DFT results

[anisotropic Eliashberg theory in r2SCAN] Ta₃Si₂ in P4/mbm, #127: anisotropic Migdal–Eliashberg critical temperature T_c calculated with r²SCAN = 4.2 K